- (0001) face of beta-Si3N4 bearing 6.0 NH2 and 6.0 NH species per square nanometre, N atom (in a molecule with no bond to the surface; bonded to 2 H and C; accepting an H bond from N, donating 2 H bonds to N) of intact adsorbed (3-aminopropyl)triethoxysilane, coverage 0.67 per nm²: HSE06 ΔSCF on r2SCAN+rVV10 geometries (remark: its lab check passed, but had no case like this) core-level N 1s binding energy (from the vacuum level of the adsorbate-free surface, calibrated to one measured line) 402.57 eV, core-level N 1s binding-energy shift (relative to the substrate's own line) 2.14 eV
- bare NiSi(010), in the setting Pnma, whose b is the shortest axis, N atom (in C6H18N3Sn; bonded to 2 C and Sn, and to Si of the surface; N-C 1.48 to 1.49 Å, N-Sn 2.39 Å, N-surface Si 1.86 Å) of reacted Sn(NMe2)4 (split into C6H18N3Sn (on Ni and Si) and C2H6N (on Si)), coverage 0.44 per nm²: RPBE ΔSCF on r2SCAN+rVV10 geometries (remark: its lab check passed, but had no case like this; the thin slab distorts; the surface is metastable, as it has a lower form; other products may be lower) core-level N 1s binding energy (from the Fermi level, calibrated to one measured line) 399.06 eV
- clean Ta(110) surface, N atom (in C2H6N; bonded to 2 C, and to 2 Ta of the surface) of the adsorbed product of the step Hf(NMe2)4 → Hf(NMe2)3* + NMe2*, coverage 0.81 per nm²: r2SCAN ΔSCF on r2SCAN+rVV10 geometries (remark: its lab check passed, but had no case like this; the product may have lower forms) core-level N 1s binding energy (from the Fermi level, calibrated to one measured line) 398.59 eV
- uncovered (100) face of Si0.5Ge0.5, reconstructed into asymmetric dimers with primitive (2×2) periodicity, N atom (bonded to H and 2 Si, and to Si of the surface) of intact adsorbed SiMe3(NHSiMe3), coverage 0.82 per nm²: PBEsol ΔSCF on r2SCAN+rVV10 geometries (remark: its lab check passed, but had no case like this; one random arrangement of the alloy) core-level N 1s binding energy (from the vacuum level of the adsorbate-free surface, calibrated to one measured line) 404.41 eV
- clean Cu(100) surface, N atom (in NH2; bonded to 2 H, and to 2 Cu of the surface; one of 2 alike) of the adsorbed product of the step N2H4 → NH2* + NH2* (N2H4 dissociates at its N-N bond), coverage 0.99 per nm²: PBEsol ΔSCF on r2SCAN+rVV10 geometries (remark: the product may have lower forms) core-level N 1s binding energy (from the Fermi level, calibrated to one measured line) 397.73 eV
- silanol-terminated SiO2 (α-cristobalite, (101) face) with 4.9 single ≡Si–OH sites per nm², N atom (in C7H17HfN2O2; bonded to 2 C and Hf; one of 2 alike) of the adsorbed product of the step O-Hf(NEtMe)3* + HCOOH → O-Hf(NEtMe)2(O2CH)* + HNEtMe (earlier: Hf(NEtMe)4 binds at O-H and loses NEtMe as HNEtMe), coverage 0.61 per nm²: HSE06 ΔSCF on r2SCAN+rVV10 geometries (remark: its lab check passed, but had no case like this; the product may have lower forms) core-level N 1s binding energy (from the vacuum level of the adsorbate-free surface, calibrated to one measured line) 403.33 eV
- clean amorphous Al2O3 surface, N atom (bonded to 2 C, and to Al of the surface) of intact adsorbed pyridine, coverage 0.90 per nm²: PBEsol ΔSCF on r2SCAN+rVV10 geometries (remark: one small patch, and a learned potential made the glass; a bond of the surface opens; less sure, as electrons probably drifted into a level that the hole pulls down) core-level N 1s binding energy (from the vacuum level of the adsorbate-free surface, calibrated to one measured line) 406.75 eV
- Ru(0001)-(2×2) with 0.25 ML of O in hcp sites, N atom (bonded to 2 C and Mo, and to Ru of the surface; one of 2 alike) of intact adsorbed Mo(NtBu)2(NMe2)2, coverage 0.57 per nm²: RPBE ΔSCF on r2SCAN+rVV10 geometries (remark: its lab check passed, but had no case like this) core-level N 1s binding energy (from the Fermi level, calibrated to one measured line) 398.03 eV
- bare GaN(10-10) surface, surface N atom (bonded to 3 Ga, and to N of the adsorbate; 0.1 Å below the adsorbate-free surface's top heavy atom) beside intact adsorbed N2O, coverage 1.01 per nm²: r2SCAN ΔSCF on r2SCAN+rVV10 geometries (remark: its lab check passed, but had no case like this) core-level N 1s binding energy (from the vacuum level of the adsorbate-free surface, calibrated to one measured line) 402.91 eV, core-level N 1s binding-energy shift (relative to the substrate's own line) 1.12 eV, initial-state part of the N 1s shift (relative to the substrate's own line) 0.66 eV, final-state (screening) part of the N 1s shift (relative to the substrate's own line) 0.46 eV
- clean m-HfO2(001), N atom (bonded to 2 C and Hf, and to Hf of the surface; N-C 1.47 to 1.48 Å, N-Hf 2.52 Å, N-surface Hf 2.18 Å) of intact adsorbed HfCp(NMe2)3, coverage 0.95 per nm²: PBEsol ΔSCF on r2SCAN+rVV10 geometries (remark: its lab check passed, but had no case like this; the surface is metastable, as it has a lower form; partly dissociated, with a bond stretched by over 18%; a bond of the surface opens) core-level N 1s binding energy (from the vacuum level of the adsorbate-free surface, calibrated to one measured line) 403.73 eV
- bare TiN(100) surface, N atom (bonded to 2 C and Hf, and to Ti of the surface; one of 3 alike) of intact adsorbed Hf(NEtMe)4, coverage 0.56 per nm²: PBEsol ΔSCF on r2SCAN+rVV10 geometries (remark: its lab check passed, but had no case like this; the hole is probably overscreened in this small cell) core-level N 1s binding energy (from the Fermi level, calibrated to one measured line) 399.20 eV, core-level N 1s binding-energy shift (relative to the substrate's own line) 1.76 eV
- hydroxylated monoclinic ZrO2(-111) surface (4.5 bridging OH/nm²), N atom (bonded to H, C and Si, and to Zr of the surface) of intact adsorbed SiH2(NHtBu)2, coverage 0.75 per nm²: r2SCAN ΔSCF on r2SCAN+rVV10 geometries (remark: its lab check passed, but had no case like this; a bond of the surface opens) core-level N 1s binding energy (from the vacuum level of the adsorbate-free surface, calibrated to one measured line) 402.99 eV